compound & symmetry & theory & remark & enthalpy of mixing ΔH$_{mix}$ from the C2/m end members SiGe and SiC [meV/atom] \\
\hline
Si$_2$GeC & C2/m & r²SCAN+SOC & doubtful: it includes the strain energy of another functional's geometry & 110.5 \\